Calculated properties

Q: What does LDA give for the (010) surface of UAg2Tl2Se4 (space group C2/m) (8.3 Å film)?
A: The highest spin moment of any atom is 2.090 μ_B.

Q: What does r2SCAN give for a (001) surface slab of AgNiO2 (about 7 Å thick (on the ordered crystal's own axes))?
A: The highest spin moment of any atom is 0.919 μ_B.

Q: What does HISS give for the MgV4S8 (001) surface (space group F-43m) (14.6 Å film) (remark: doubtful: the cells may be in different spin or electronic states, so their differences needn't come from the stated change)?
A: The highest spin moment of any atom is 1.715 μ_B.

Q: What does r2SCAN give for the SrNi2ZnF8 (010) surface (space group Cmmm) (10.5 Å film)?
A: The highest spin moment of any atom is 1.759 μ_B.

Q: What does r2SCAN give for KFeSSe (space group P2)?
A: The highest spin moment of any atom is 3.355 μ_B.

Task: estimate the PBEsol result for Cr4GeC2As (space group P-6m2).
Answer: highest spin moment of any atom 0.448 μ_B and spin polarization P close to the Fermi level 7.95 %

Q: What does r2SCAN give for the Cs2IrClBr5 (100) surface (space group I4mm) (3.7 Å film)?
A: The highest spin moment of any atom is 0.607 μ_B.

Q: What does HISS give for the BaCuCrTe3 (010) surface (space group P21/m) (4.2 Å film)?
A: The highest spin moment of any atom is 3.687 μ_B.